DFT results

## (101) face of alpha-cristobalite SiO2 carrying 4.9 hydroxyls per square nanometre as single silanols, C atom (in C5HCuF6O2; bonded to H and 2 C) of the adsorbed product of the step O-H* + Cu(hfac)2 → O-Cu(hfac)* + Hhfac, coverage 0.61 per nm²
r²SCAN+rVV10 results
remark: the product may have lower forms
bond length C-H: 1.08 Å
bond length C-C: 1.39 Å
height above the adsorbate-free surface's top heavy atom: 2.9 Å

## trigonal niobium nitride Nb2N (No. 162), In at an interstitial site (In_i)
RPBE on r²SCAN geometries results
remark: not checked against measurements; a lower, disordered structure isn't counted; it pushes an atom of N off its site
solution energy (against bulk In): 8.58 eV

## second intermediate in the aqueous cleavage of the Si-Si bond of SiF-Si at a corner of a ten-atom cage cut from silicon and capped with H, as on a (111) face (a cluster model of silicon) by HF2⁻ with NH4⁺, 3 further explicit waters, etchant at 1 mol/L, its parts already together, associative path; at this point: with the bond broken and a new group on the center
ωB97M-V/SMD//B3LYP-D4 results
Si-Si Wiberg bond order (bond to the leaving group): 0.04
intrinsic atomic orbital charge on the central Si: 1.13 e
intrinsic atomic orbital charge on the leaving Si: -0.24 e

## the gas-phase protolysis GeHF3 + HF → GeF4 + H2
transition-state theory with Eckart tunneling on PBE0-D3(BJ)//ωB97X-D3(BJ) results
remark: the same calculation in ωB97M-V missed its lab check on rates
log10 of the rate constant in cm³ molecule⁻¹ s⁻¹ (100 °C, high-pressure limit): -33.3
log10 of the rate constant in cm³ molecule⁻¹ s⁻¹ (200 °C, high-pressure limit): -29.0
log10 of the rate constant in cm³ molecule⁻¹ s⁻¹ (300 °C, high-pressure limit): -26.2
log10 of the rate constant in cm³ molecule⁻¹ s⁻¹ (400 °C, high-pressure limit): -24.2

## (111) face of bare rhodium, ordered monolayer of the amine C10H6F17N (R-NH2 → RNH2*, R = 1H,1H,2H,2H-perfluorodecyl), 3.22 molecules per nm², 2 per cell
r²SCAN+rVV10 on rev-vdW-DF2 geometries results
remark: not checked against measurements
reaction energy per molecule (from the uncoated surface and the gas, negative if favourable): -2.17 eV
work function of the uncoated surface: 5.24 eV

## amorphous InGaZnO_x (In/Ga/Zn molar ratio 2/1/2), H atom (of a hydroxyl; nearest O at 0.991 and 1.71 Å; its O has Zn at 2.02 Å (which has 5 O), In at 2.33 Å (5 O), In at 2.33 Å (5 O)) at interstitial H (charge -1; as a hydroxyl; nearest metals Zn at 2.5 Å, In at 2.7 Å, In at 2.8 Å, In at 3.0 Å and Zn at 3.1 Å)
LAK on r²SCAN geometries results
remark: such values missed their lab check, which had only other elements; a learned potential made the glass; metals trap two of the electrons, and in HSE06 such forms are almost never as stable as charge +1; includes a lasting rearrangement of the glass
quadrupole coupling C_Q of ²H: 0.217 MHz
field-gradient asymmetry η: 0.03

## Ge, substitutional Mg (Mg_Ge), at the measured lattice, charge -1, spin 1/2, about Cs symmetry, nucleus: Ge with 4 Ge at 2.44 to 2.46 Å, 6.32 Å from the atom with the most spin, mean of 2 alike
HSE06 results
remark: not fully relaxed; probably depends on the cell's size; sensitive to the k-mesh; the isotropic part lacks core polarization
isotropic ⁷³Ge hyperfine coupling a: -1.01 MHz
axial ⁷³Ge hyperfine coupling b (A∥ = a + 2b): -1.51 MHz

## ordered Hf0.5Zr0.5O2 (No. 7), W–vacancy defect pair (W_Hf–V_O), polar orthorhombic phase, Hf and Zr in alternate (001) planes, charge +1, spin 1/2, on the O site with 2 Hf and 2 Zr at a mean 2.19 Å, about C1 symmetry, nucleus: O with 1 W at 2.03 Å, 1 Zr at 2.11 Å and 1 Hf at 2.12 Å, 2.03 Å from the atom with the most spin
HSE06 results
net p spin on the atom (in its PAW sphere): -0.003 electrons

## [Pt(C2H6NO)(H2O)2]⁺(aq), square planar, singlet, ligand bound by 1 alcohol O and 1 amine N; ligand, in any protonation state: ethanolamine
ωB97M-V/SMD//B3LYP-D4 with no outer waters results
HOMO energy: -8.898 eV
LUMO energy (may be a diffuse state): 0.568 eV
continuum solvation energy: -315.0 kJ/mol
dipole moment (about the center of mass): 8.88 D

## a-GaZnO (Ga:Zn = 5:1), O atom (bonded to 2 Ga and 1 Zn; 3.32 Å from the defect) at an O vacancy (charge +2; the missing O was bonded to 3 Ga; nearest metals Ga at 1.8 Å, Ga at 2.4 Å, Ga at 2.6 Å, Ga at 2.9 Å and Ga at 3.3 Å)
LAK on r²SCAN geometries results
remark: such values missed their lab check; a learned potential made the glass; includes a lasting rearrangement of the glass
quadrupole coupling C_Q of ¹⁷O: 4.26 MHz

## theta-Al2O3 (C2/m), Ga on Al's site next to Mg on Al's site, charge 0, spin 1/2, on the Al site with 4 O at a mean 1.77 Å and the Al site with 6 O at a mean 1.93 Å, about C1 symmetry, nucleus: Ga with 4 O at 1.82 to 1.84 Å, part of the defect, 4.23 Å from the atom with the most spin
HSE06 results
remark: HSE06, which gave the structure, may spread the hole too far
quadrupole coupling eQVzz/h of ⁶⁹Ga: 17.0 MHz
field-gradient asymmetry η: 0.85
net spin on the atom (in its Voronoi cell): 0.000 electrons

## amorphous InGaZnO_x (In/Ga/Zn molar ratio 5/1/3), Ga atom (bonded to 4 O; 2.49 Å from the defect) at interstitial H (charge +1; as a hydroxyl; nearest metals Ga at 2.5 Å, In at 2.6 Å, In at 2.6 Å, In at 2.9 Å and In at 3.1 Å)
r2SCAN results
remark: not checked against measurements; a learned potential made the glass; without the cell's charged background, about 0.2 eV higher per unit of positive charge; with the core hole its sign may differ
initial-state Ga 1s binding-energy shift (relative to its element's mean in the defect-free film): 0.34 eV
initial-state Ga 1s binding-energy shift (relative to the same atom without the defect): 0.19 eV

## gas-phase reaction Ru(C2H5)Cp(CO)2 + Si(OH)3(Si(OH)3) → Ru(Si(OH)3)(C2H5)(CO)2 + Si(OH)3(cyclo[CHCHCHCHCH]), second reactant: a molecular model of an oxygen vacancy, which is an Si-Si bond; surface modeled: silica
ωB97X-D3(BJ) results
transition-state entropy at 298 K and 1 bar (relative to the separated reactants, singlet path, step 1 of 2): -233.2 J/(mol K)
zero-point contribution to the transition-state enthalpy (relative to the separated reactants, singlet path, step 1 of 2): 8.2 kJ/mol

## reaction Ir(MeCp)(cod)* → Ir(cyclo[CCH2CH2CHCHCH2CH2CH])(MeCp)* + H* on Ir(100), cod: 1,5-cyclooctadiene
harmonic transition-state theory on RPBE//rev-vdW-DF2 results
remark: an adsorbate's ring lies on the surface, and has nearly left its metal
log10 of the backward rate constant in s⁻¹ (300 °C, per site at unit coverages): -10.3

## tetragonal NbAl3 intermetallic (No. 139), D022 structure, in shear on (001) along [010], other stresses relaxed
r2SCAN results
remark: past the first instability in r2SCAN
strain normal to the plane (at 24.5% shear strain): 4.5 %
strain normal to the plane (at 28% shear strain): 5.6 %
strain normal to the plane (at 31.5% shear strain): 6.8 %
strain normal to the plane (at 35% shear strain): 8.0 %
strain normal to the plane (at 38.5% shear strain): 9.4 %

## orthorhombic iridium silicide IrSi (No. 62), Ir-site W (W_Ir)
r2SCAN results
Bader charge of W: 0.71 e
magnetic moment of W: 0.29 μB
relaxation volume: 2.6 Å³
shortest W-Si distance: 2.52 Å
shortest W-Ir distance: 2.71 Å